Compound & Symmetry & Case & Functional & Remark & Result \\
\hline
amorphous InGaZnO4 of low density (4.75 g/cm³) & - & O atom (bonded to 2 In and 1 Ga; 2.84 Å from the defect) at an O vacancy holding one H (charge -1; as H on metal; the missing O was bonded to 2 In and 1 Zn; nearest metals Zn at 1.8 Å, In at 2.3 Å, In at 2.3 Å, Ga at 3.2 Å and Ga at 3.7 Å) & LAK on r²SCAN geometries & such values missed their lab check; a learned potential made the glass; metals trap two of the electrons, and in HSE06 such forms are almost never as stable as charge +1 & ¹⁷O quadrupolar coupling constant C_Q 4.00 MHz \\
bare Ru(0001) surface & - & reaction [C5H14NSi]* + RuCpEt(CO)2 → Et* + [C5H14NSi]Ru(C5H5)(CO)2* (RuCpEt(CO)2 = dicarbonyl(cyclopentadienyl)(ethyl)ruthenium) at a full inhibitor layer of (dimethylamino)trimethylsilane (bound by SiMe3(NMe2) → SiC5H14N* + ½ H2; 1.9 per nm²), cell footprint 1.57 nm², gas pressure set to 10 Pa & transition-state theory on rev-vdW-DF2//r²SCAN+rVV10 & not checked against measurements; from a constrained structure, not a true saddle; the final products' energy is unknown; with estimated vibrations & log10 of the net rate per site in s⁻¹ at 150 °C, ignoring competing reactions -37.3; log10 of the net rate per site in s⁻¹ at 250 °C, ignoring competing reactions -30.8; log10 of the net rate per site in s⁻¹ at 350 °C, ignoring competing reactions -26.3 \\
clean ($\bar{1}$11) face of HfO$_{2}$ in the monoclinic phase & - & intact adsorbed N2O, coverage = 0.76/nm2 & r²SCAN on r²SCAN+rVV10 geometries & - & adsorption-induced vacuum level shift ΔE$_{vac}$ (relative to the surface without adsorbate) -0.24 eV \\
Si(100)-(2×1), with one H on each dimer atom & - & ethanol adsorbed, 1.18 nm² cell, gas at 10 Pa & transition-state theory on ωB97M-V//r²SCAN+rVV10 & not checked against measurements & log10(θ) at adsorption-desorption equilibrium for the intact molecule, 250 °C, reactions ignored -8.2 \\
TaF* + NH$_{3}$* formation from Ta(NH$_{3}$)F* on the (10$\bar{1}$1) plane of ε-TaN with a terminating N layer & - & - & optB88-vdW//rev-vdW-DF2 & this method puts whole depositions too far uphill & Δ$_{r}$E for separately adsorbed species -0.39 eV \\
tetragonal (P42/nmc) HfO2 with Al on 12.5% of the cation sites and compensating vacancies on 3.12% of the O sites, with the dopants filling adjacent cation planes in turn, normal to the polar phase's c axis & - & stress-free, Hf28Al4O62 cell & r²SCAN+rVV10 & the tetragonal cell is distorted, and is tetragonal only on average & volume per cation site 32.83 Å^3 \\
α-quartz silica & - & point defect Cu$_\text{i}$ & r2SCAN meta-GGA & - & QTAIM charge of the Cu atom with the defect in the +2 charge state 1.27 e; QTAIM charge of the Cu atom with the defect in the +1 charge state 0.73 e; QTAIM charge of the Cu atom with the defect in the -1 charge state -0.06 e \\
Rh$_{2}$Si(101) surface & #62 & outer planes as cut: Si/Rh/Rh/Rh at depths of 0.0/0.2/0.5/0.7 Å, number 1 by rising energy of 2 such terminations, which differ deeper down, axes: 5.5 × 3.9 × 7.4 Å & RPBE//rev-vdW-DF2 & not checked against measurements & γ$_{surf}$ (at mid-range chemical potentials) 1.72 J/m² \\